DFT results

According to r2SCAN + spin-orbit coupling, NbIrSi in Pnma, no. 62 (r2SCAN-relaxed structure, b < a < c) has a product ρλ of resistivity and mean free path (constant mean free path, along a) of 49.8 ×10⁻¹⁶ Ω m², a product ρλ of resistivity and mean free path (constant mean free path, along b) of 41.3 ×10⁻¹⁶ Ω m², a product ρλ of resistivity and mean free path (constant mean free path, along c) of 68.3 ×10⁻¹⁶ Ω m² and a product ρλ of resistivity and mean free path (constant mean free path, from the conductivity's mean over directions) of 50.9 ×10⁻¹⁶ Ω m². According to HSE06 ΔSCF on r2SCAN geometries, a Zn atom (neighbours O at 1.92, 1.94 and 2.01 Å; H at 1.67 Å; nearest metal Zn at 2.98 Å; 1.67 Å from the defect) at interstitial H (charge -1; as H on metal; nearest metals Zn at 1.7 Å, Ga at 1.9 Å, Zn at 2.6 Å, Ga at 2.9 Å and In at 3.0 Å) in amorphous In-Ga-Zn oxide (In:Ga:Zn = 1:2:1) (remark: not checked against measurements; a learned potential made the glass; usually not the lowest form at this charge; includes a lasting rearrangement of the glass; without the cell's charged background, about 0.2 eV higher per unit of positive charge) has a core-level Zn 2p binding-energy shift (relative to its element's mean in the defect-free film) of -0.36 eV. According to PBEsol on rescaled r2SCAN geometries, a free-standing 1.36 nm thick (110) film of Ir in Fm-3m (10 atomic layers) has a density of states at the Fermi level of 1.15 states/(eV atom). According to DFT (r2SCAN), an O atom (bonded to 3 In and 1 Zn; 2.78 Å from the defect) at an O vacancy holding two H (charge +2; as one H on metal and a hydroxyl; the missing O was bonded to 1 In and 3 Zn; nearest metals In at 2.0 Å, Zn at 2.1 Å, Zn at 2.3 Å, Zn at 2.8 Å and Zn at 3.1 Å) in amorphous indium gallium zinc oxide with an atomic ratio of In:Ga:Zn = 3:1:1 (remark: not checked against measurements; a learned potential made the glass; without the cell's charged background, about 0.2 eV higher per unit of positive charge; with the core hole its sign may differ) has an initial-state O 1s binding-energy shift (relative to its element's mean in the defect-free film) of 0.03 eV and an initial-state O 1s binding-energy shift (relative to the same atom without the defect) of 0.06 eV. At the DFT (r2SCAN) level, an In atom (bonded to 5 O; 3.66 Å from the defect) at an O vacancy holding two H (charge 0; as two H on metals; the missing O was bonded to 2 In and 2 Zn; nearest metals Zn at 1.8 Å, Zn at 2.0 Å, In at 2.2 Å, Ga at 3.4 Å and Ga at 3.5 Å) in amorphous InGaZnO₄ generated with a cooling rate of 270 K/ps (remark: not checked against measurements; a learned potential made the glass; includes a lasting rearrangement of the glass; with the core hole its sign may differ) shows an initial-state In 1s binding-energy shift (relative to its element's mean in the defect-free film) of -0.09 eV and an initial-state In 1s binding-energy shift (relative to the same atom without the defect) of -0.03 eV. According to DFT (r2SCAN), ScAlGe in Cmcm, no. 63 (geometry optimized at the r²SCAN level, axis convention a < c < b) has a ballistic conductance per area (across the (001) plane) of 0.333 ×10¹⁵ S/m², a ballistic conductance per area (across the (100) plane) of 0.478 ×10¹⁵ S/m², a ballistic conductance per area (across the (010) plane) of 0.318 ×10¹⁵ S/m², a ballistic conductance per area (across the (110) plane) of 0.461 ×10¹⁵ S/m², a ballistic conductance per area (across the (101) plane) of 0.433 ×10¹⁵ S/m² and a ballistic conductance per area (across the (011) plane) of 0.339 ×10¹⁵ S/m². At the r2SCAN+rVV10 level, the etch step (*Si)GeH2F + H2O(g) → *SiH + GeH2F(OH)(g) (H2O breaking the last Ge-Si back bond) on H-Si(111) surface with each top Si atom singly terminated (in-plane cell area of 1.15 nm²) (remark: not checked against measurements) shows an adsorption energy before reaction (negative if bound) of -0.32 eV, a reaction energy (from the separated reactants to the separated products) of 0.13 eV, a reaction energy (from the separated reactants to the adsorbed products, before desorption) of -0.03 eV and a desorption energy of the gaseous product of 0.16 eV. At the r2SCAN ΔSCF on r2SCAN+rVV10 geometries level, a surface Al atom (bonded to 6 Ni and 4 Al, and to I of the adsorbate; 0.1 Å below the adsorbate-free surface's top heavy atom) beside reacted HI (split into I (on Al and Ni) and H (on Ni)) on clean NiAl(110) (areal coverage of 1.08 per square nanometer) (remark: its lab check passed, but had no case like this; its calibration, in a metal, may not carry over; other products may be lower) shows a core-level Al 2p3/2 binding energy (from the Fermi level, calibrated to one measured line) of 73.01 eV.